{"compound": "amorphous InGaZnO4 with 6.9 OH groups/nm²", "system": "Zn atom (in HOZn; bonded to O, and to 3 O of the surface) of the adsorbed product of the step O-ZnEt* + H2O → O-Zn(OH)* + C2H6 (earlier: ZnEt2 binds at O-H and loses Et as C2H6), coverage 0.86 per nm²", "method": "HSE06 ΔSCF on r²SCAN+rVV10 geometries", "remark": "its lab check passed, but had no case like this; one small patch, and a learned potential made the glass; the surface is metastable, as it has a lower form; its calibration, in a metal, may not carry over; the product may have lower forms", "binding energy Eb of the zinc 2p3/2 level with respect to the vacuum level of the surface without adsorbates (calibrated to one measured line) [eV]": 1026.98}
{"compound": "hydroxylated wurtzite ZnO(0001), with 5.6 bridging OH per nm²", "system": "surface Zn atom (bonded to 3 O, and to O of the adsorbate; 1.4 Å below the adsorbate-free surface's top heavy atom) beside the adsorbed product of the step O-InMe2* + H2O → O-InMe(OH)* + CH4 (earlier: InMe3 binds at O-H and loses Me as CH4), coverage 0.92 per nm²", "method": "r²SCAN ΔSCF on r²SCAN+rVV10 geometries", "remark": "its lab check passed, but had no case like this; the slab has an unscreened polarization field; the slab's own field lowers the top's lines by roughly 0.2 eV against the substrate's; its calibration, in a metal, may not carry over; the product may have lower forms", "binding energy Eb of the zinc 2p3/2 level with respect to the vacuum level of the surface without adsorbates (calibrated to one measured line) [eV]": 1024.01}